Simulation summary

Calculations on full-Heusler AlMn₂Ti with PBEsol yield a density of states within about 0.4 eV of the Fermi level of 0.737 states/eV per atom, a spin polarisation near the Fermi level of -73.36 %, a largest spin moment on one atom of 1.739 μB, a magnetocrystalline anisotropy (positive for an easy axis) of 0.000 meV/atom, a magnetocrystalline anisotropy per volume (positive for an easy axis) of 0.000 MJ/m³ and an orbital moment of the most magnetic element of 0.028 μB.

With r2SCAN, we obtain for the (11-20) surface of RaCa2As2 (P-3m1) (9.7 Å film) an ionization energy of 3.6 eV.